r²SCAN predicts that NbW9 in P2/m has a theoretical density of 18.05 g/cm^3, a decomposition energy (negative if stable) of 6 meV atom⁻¹, a cohesive energy E_c of 7.84 eV per atom and a DOS at the Fermi level of 0.36 per eV per atom.
r²SCAN+rVV10 predicts that the Mn5Si3-type Y5Si3(10-10)/cubic BaZrO3(100) interface has a minimum distance across the interface d_min of 2.26 Å and an interface dipole Δ of 0.854 eV.
r²SCAN+rVV10 predicts that the cubic BaZrO3(110)/cubic Ge(110) interface, lattice match 2 has a work per unit area to separate the interface into two free surfaces of 1.30 J m-2, a minimum distance across the interface d_min of 1.89 Å and an interface dipole Δ of -1.03 eV.
HSE06 gives tetragonal LaNaO2 in I41/amd a calculated energy band gap of 4.6 eV.
r²SCAN+rVV10 gives the tetragonal ScPO4(100)/cubic PbS(110) interface a work per unit area to separate the interface into two free surfaces of 0.759 J m-2, a minimum distance across the interface d_min of 2.36 Å and an interface dipole Δ of 0.834 eV.
r²SCAN+rVV10 with HSE06 band edges predicts that cubic SrSe(100) grown on orthorhombic SrCaSn(100) has a barrier height for holes going from the film to the substrate of -2.61 eV and a barrier height for electrons going from the substrate to the film of -0.286 eV.
r²SCAN+rVV10 predicts that the tetragonal LaOBr(001)/cuprite Cu2O(110) interface has a minimum distance across the interface d_min of 2.37 Å and an interface dipole Δ of -1.04 eV.
r²SCAN+rVV10 with HSE06 band edges predicts that tetragonal MgF2(100) grown on hexagonal GaS(0001) has a barrier height for holes going from the film to the substrate of -5.21 eV and a barrier height for electrons going from the substrate to the film of 2.14 eV.
HSE06 with spin–orbit coupling predicts that the In0.375Ga0.625As0.375Sb0.625/In0.25Al0.75As0.125Sb0.875 heterojunction (substrate: GaSb(001)) has a barrier height for electrons going from the first layer to the second layer of 0.922 eV, a barrier height for holes going from the first layer to the second layer of 0.169 eV, a calculated bandgap of the first layer of 0.284 eV and a calculated bandgap of the second layer of 1.37 eV.
HSE06 with spin–orbit coupling predicts that the In0.375Al0.625As0.75P0.25/In0.5Al0.5As0.3125P0.6875 heterojunction (substrate: InP(001)) has a barrier height for holes going from the first layer to the second layer of 0.118 eV and a calculated bandgap of the first layer of 1.75 eV.
r²SCAN+rVV10 predicts that the hexagonal Cr2AlC(0001)/monoclinic Lu2WO6(001) interface has a minimum distance across the interface d_min of 1.83 Å and an interface dipole Δ of 0.866 eV.
r²SCAN+rVV10 gives I41md TaP(101) on Cm B4C(010) (remark: this method failed a lab check: work of separation) a work per unit area to separate the interface into two free surfaces of 3.30 J m-2.
r²SCAN+rVV10 with HSE06 band edges predicts that Fm-3m NaCl(100) on Fd-3m Ge(110), fit 2 has a barrier height for holes going from the film to the substrate of -3.25 eV and a barrier height for electrons going from the substrate to the film of 2.76 eV.
r²SCAN+rVV10 predicts that Ir(001) on CaO(001) (rock salt structure) (remark: this method failed a lab check: a work of adhesion's change between two substrates) has a reversible work per unit area to separate the interface into two free surfaces of 1.25 J m-2, a W_adh (upper limit 2 × metal surface energy) of 1.25 J m-2 and an equilibrium contact angle of 130 degrees.
r²SCAN+rVV10 gives Pm-3m MgAg(100) on Pmc21 AlGaN2(010) [wurtzite (10-10)] (remark: this method failed a lab check: work of separation) a work per unit area to separate the interface into two free surfaces of 1.85 J m-2.
r²SCAN predicts that tetragonal Ga2Y in I41/amd has a theoretical density of 6.06 g/cm^3, a decomposition energy (negative if stable) of 14 meV atom⁻¹, a cohesive energy E_c of 4.03 eV per atom and a DOS at the Fermi level of 0.43 per eV per atom.
r²SCAN+rVV10 with HSE06 band edges predicts that Fd-3m Ti2C(111) on Pmc21 AlGaN2(010) [wurtzite (10-10)] (remark: this method failed a lab check: a barrier's change between two metals on one substrate) has a Φ_Bn of 1.85 eV and a Φ_Bp of 2.54 eV.
r²SCAN+rVV10 predicts that P42/mnm IrO2(110) on F-43m BeS(110) has a minimum distance across the interface d_min of 1.53 Å and an interface dipole Δ of 1.10 eV.
r²SCAN+rVV10 predicts that the cubic NaF(100)/cubic RuSi(100) interface has a work per unit area to separate the interface into two free surfaces of 0.751 J m-2, a minimum distance across the interface d_min of 2.34 Å and an interface dipole Δ of -1.44 eV.
r²SCAN+rVV10 predicts that the hexagonal Re(0001)/hexagonal Cr2AlC(0001) interface has a work per unit area to separate the interface into two free surfaces of 6.57 J m-2, a minimum distance across the interface d_min of 2.67 Å and a work function of the film minus that of the substrate of 0.186 eV.
r²SCAN gives the (10-10) surface plane of hexagonal Zr2Te in P-62m a work function Φ of 3.7 eV.
r²SCAN predicts that orthorhombic SnIn2MgN4 in Pmn21 has a compression modulus of 136 GPa.
r²SCAN+rVV10 with HSE06 band edges gives trigonal CaMg2N2(0001) grown on tetragonal Ba2SnO4(001) a barrier height for holes going from the film to the substrate of 2.93 eV and a barrier height for electrons going from the substrate to the film of 1.82 eV.
r²SCAN+rVV10 predicts that the Re(0001)–bixbyite-structured In2O3(110) interface (remark: this method failed a lab check: a work of adhesion's change between two substrates) has a reversible work per unit area to separate the interface into two free surfaces of 2.25 J m-2, a W_adh (upper limit 2 × metal surface energy) of 2.25 J m-2 and an equilibrium contact angle of 107 degrees.